According to RPBE+D3, substitutional sulfur on the iodine site in Na3Cl2I (P-3m1) (1 in 4) (remark: doubtful) has a total spin moment m_s of the cell of 1 μB.

At the LDA+U level, substitutional cobalt on the silver site in chalcopyrite silver thioaluminate (I-42d) (1 in 8) shows a total spin moment m_s of the cell of 2 μB and a largest on-site spin moment of 1.856 μB.

According to DFT (PBE), substitutional bromine on the tellurium site (next to 6 Bi) in a sheet of GeBi2Te4 (under +3% of biaxial strain in its plane, 6.25% Br) (remark: doubtful) has a total spin moment m_s of the cell of 0.462 μB and a largest on-site spin moment of 0.017 μB.

At the DFT (PBEsol) level, a neutral O vacancy in CuCrO2 (C2/m) (32-atom cell) shows a total spin moment m_s of the cell of 0.001 μB and a largest on-site spin moment of 2.676 μB.

According to DFT (PBE), Ca substituting for La (site 1 of 3) in Cs3La3Si2I4 (Cc) (1 in 6) has a total spin moment m_s of the cell of 1 μB and a largest on-site spin moment of 0.151 μB.

At the DFT (PBE) level, substitutional sodium on the calcium site in α-calcium difluoride (1 in 8) shows a total spin moment m_s of the cell of 0.911 μB and a largest on-site spin moment of 0.054 μB.

At the DFT (PBE) level, the neutral oxygen vacancy (4-fold site) in orthorhombic yttrium nickelate (40-atom cell) (remark: doubtful) shows a total spin moment m_s of the cell of 8 μB.

According to DFT (PBE), Co substituting for Pt in TiPtSi (F-43m) (1 in 8) (remark: doubtful: the moment doesn't fit the electron count, so bands are partly filled on this k-mesh) has a total spin moment m_s of the cell of 0.610 μB and a largest on-site spin moment of 0.062 μB.

At the DFT-LDA level, substitutional chlorine on the sulfur site (site 1 of 4) in Ga3InS4 (P3m1) (1 in 16) (remark: doubtful: the moment doesn't fit the electron count, so bands are partly filled on this k-mesh) shows a total spin moment m_s of the cell of 0.555 μB and a largest on-site spin moment of 0.048 μB.

According to DFT (PBE), Y substituting for Hf in monoclinic HfO2 (P21/c) (25% Y) (remark: doubtful) has a total spin moment m_s of the cell of 0.228 μB and a largest on-site spin moment of 0.080 μB.

At the DFT (PBEsol) level, substitutional oxygen on the arsenic site in wurtzite indium monoarsenide (P63mc) (under -2% of biaxial strain in the (0001) plane, 1 in 18) (remark: doubtful) shows a total spin moment m_s of the cell of 0.497 μB and a largest on-site spin moment of 0.030 μB.

At the DFT-LDA level, a neutral N vacancy (next to 3 Al and 1 Ga) in Ga2AlN3 (P63mc) (36-atom cell) (remark: doubtful) shows a total spin moment m_s of the cell of 0.001 μB and a largest on-site spin moment of 0.000 μB.

According to DFT (PBEsol), a neutral Nb vacancy in ferroelectric LiNbO3 (R3c) (40-atom cell) has a total spin moment m_s of the cell of 5 μB and a largest on-site spin moment of 0.818 μB.

At the DFT (PBEsol) level, the neutral silicon vacancy (site 1 of 12) in GeSi6 (Cm) (42-atom cell) (remark: doubtful: it relaxed to a cell whose proportions differ from the given one's by over 8%) shows a total spin moment m_s of the cell of 0.010 μB and a largest on-site spin moment of 0.000 μB.

At the DFT (PBE) level, the neutral lanthanum vacancy in Al2YLaO6 (R32) (40-atom cell) shows a total spin moment m_s of the cell of 2.998 μB and a largest on-site spin moment of 0.284 μB.

At the DFT (PBE) level, substitutional molybdenum on the niobium site in NbTaLi2O6 (R3) (1 in 4) shows a total spin moment m_s of the cell of 0.998 μB and a largest on-site spin moment of 0.723 μB.